PBEsol ΔSCF on r²SCAN+rVV10 geometries run on hydroxyl-covered m-HfO₂(1̄11) with terminal OH at 2.3/nm², bridging OH at 2.3/nm² and H₂O at 2.3/nm², Ti atom (in C9H21O3Ti; bonded to 3 O, and to 3 O of the surface) of the adsorbed product of the step O-H* + Ti(OiPr)4 → O-Ti(OiPr)3* + iPrOH, adsorbate coverage of 0.76 per nm² (remark: its lab check passed, but had no case like this; its calibration, in a metal, may not carry over; the product may have lower forms; less sure for a transition metal in a compound) finished: E_B(Ti 2p3/2) (adsorbate-free surface E_vac = 0, calibrated to one experimental line) = 461.93 eV
RPBE ΔSCF on r²SCAN+rVV10 geometries run on bare (001) surface of C54-TiSi₂, surface Ti atom (bonded to 8 Si, and to F of the adsorbate; 0.2 Å above the adsorbate-free surface's top heavy atom; one of 2 alike) beside reacted SF4 (split into S (on Si and Ti), 3 × F (on Ti) and F (on Si and Ti)), adsorbate coverage of 0.64 per nm² (remark: its lab check passed, but had no case like this; the thin slab distorts; the surface is metastable, as it has a lower form; its calibration, in a metal, may not carry over; other products may be lower) finished: Ti 2p3/2 core-level binding energy relative to E_F (calibrated against one experimental peak) = 454.46 eV
r²SCAN ΔSCF on r²SCAN+rVV10 geometries run on bare (101) surface of anatase TiO₂, surface Ti atom (bonded to 5 O, and to N of the adsorbate; 0.8 Å below the adsorbate-free surface's top heavy atom) beside intact adsorbed NF3, adsorbate coverage of 0.86 per nm² (remark: its lab check passed, but had no case like this; its calibration, in a metal, may not carry over; at best metastable, as a reacted form is lower; less sure for a transition metal in a compound) finished: E_B(Ti 2p3/2) (adsorbate-free surface E_vac = 0, calibrated to one experimental line) = 463.32 eV
r²SCAN ΔSCF on r²SCAN+rVV10 geometries run on pristine Ti(0001), surface Ti atom (bonded to 9 Ti, and to 3 C, O and Mo of the adsorbate; 0.1 Å above the adsorbate-free surface's top heavy atom) beside reacted Mo(CO)6 (split into C4MoO4 (on Ti), C (on Ti), O (on Ti) and CO (on Ti)), adsorbate coverage of 0.84 per nm² (remark: its lab check passed, but had no case like this; other products may be lower) finished: Ti 2p3/2 core-level binding energy relative to E_F (calibrated against one experimental peak) = 454.01 eV, Ti 2p3/2 CLS relative to the substrate component = 0.29 eV, initial-state part of BE(Ti 2p3/2) − BE(substrate Ti 2p3/2) = 0.02 eV, relaxation contribution to the Ti 2p3/2 chemical shift with respect to the substrate peak = 0.27 eV
r²SCAN ΔSCF run on amorphous SiO₂ layer between (001)-oriented TiN electrodes with an additional 1.7 oxygen atoms per square nanometre, added Ti atom (bonded to 4 O at 1.85 to 2.02 Å and 1 N at 2.05 Å; 2.1 Å into the amorphous SiO2 from the electrode's outer plane) at Ti on Si's site (2.1 Å into the amorphous SiO2 from the electrode's outer plane) in a stack (remark: atoms' shifts narrowly missed their lab check; one small model of the interface; a final state screened by an electron from the metal, up to 1 eV under the poorly screened one) finished: Fermi-level-referenced Ti 2p3/2 binding energy (calibrated with one measured line) = 456.01 eV, Ti 2p core-level shift relative to the mean binding energy inside the defect-free electrode = 0.92 eV
PBEsol ΔSCF on r²SCAN+rVV10 geometries run on bare TiN(100) surface, surface Ti atom (bonded to H and 5 N; 0.1 Å above the adsorbate-free surface's top heavy atom) beside the adsorbed product of the step SiH4 → SiH3* + H*, adsorbate coverage of 0.86 per nm² (remark: its lab check passed, but had no case like this; the program warned about the relaxation's electronic state; its calibration, in a metal, may not carry over; the product may have lower forms) finished: Ti 2p3/2 core-level binding energy relative to E_F (calibrated against one experimental peak) = 454.88 eV
r²SCAN ΔSCF run on amorphous HfO₂ sandwiched between Ti₃AlC(001) electrodes, Ti atom (bonded to 1 H at 1.96 Å, 2 C at 2.07 Å and 2 Al at 2.86 to 2.99 Å; bonded to the added H; 2.2 Å into the electrode from the electrode's other outer plane) at interstitial H (4.0 Å into the electrode from the electrode's outer plane) in a stack (remark: atoms' shifts narrowly missed their lab check; one small model of the interface; the stack's own moments are left out) finished: Fermi-level-referenced Ti 2p3/2 binding energy (calibrated with one measured line) = 454.15 eV, Ti 2p core-level shift relative to the mean binding energy inside the defect-free electrode = -0.08 eV